Computed values

With r²SCAN, we obtain for the HfZrAu(101) surface in I4mm, No. 107 (top layer Au, then Zr) a work function of 4.19 eV. With r²SCAN, we obtain for the (0001) surface of Zr6InSn in P-6m2 (ending in Zr3In over Zr3Sn) a work function of 4.10 eV. Calculations on the ZrNi2(111) surface in Fd-3m, No. 227 (top layer a half-occupied layer of Zr, then Ni) with r²SCAN yield a work function of 4.24 eV. With r²SCAN, we obtain for the layered perovskite distrontium ruthenate(103) surface (top layer a half-occupied layer of O, then Sr) a work function of 4.61 eV. Calculations on the (001) surface of Sc5NiPd4 in P4/mmm (ending in Sc over Pd, Sc and Ni) with r²SCAN yield a work function of 3.66 eV. Calculations on the (001) surface of Ba12RhPt5 in C2/m (ending in 3 Ba over RhPt2) with r2SCAN+rVV10 yield a work function of 2.40 eV. With r²SCAN, we obtain for the (001) surface of SrCa15 in P4/mmm (ending in SrCa over 2 Ca) a work function of 2.65 eV. Calculations on the (111) surface of Ga4BiAs3 in P-43m (ending in half a plane of Ga over BiAs3) with r2SCAN+rVV10 yield a work function of 4.71 eV. With r²SCAN, we obtain for the (10-11) surface of Ti2CO in R3m (ending in Ti over O) a work function of 3.18 eV. Calculations on the (010) surface of ZrRh in Cmcm (ending in Rh over Zr) with r²SCAN yield a work function of 3.90 eV. Calculations on the niobium phosphide(101) surface in I41md, No. 109 (top layer P, then Nb) with r²SCAN yield a work function of 5.01 eV. Calculations on the CuAg5(001) surface in P4/mmm, No. 123 (top layer Ag, then Ag, Ag, Ag and Cu) with r²SCAN yield a work function of 4.23 eV.